DFT results

TlMo2O2Cl7 (space group P-1), Sc substituting for Mo (5-fold site), 1 in 8 by PBEsol -> a-axis lattice constant 7.014 Å, unit cell dimension b 9.202 Å, c-axis length 9.839 Å, mean distance between the dopant and the closest atom 1.768 Å, change in cell volume per atom 0.079 %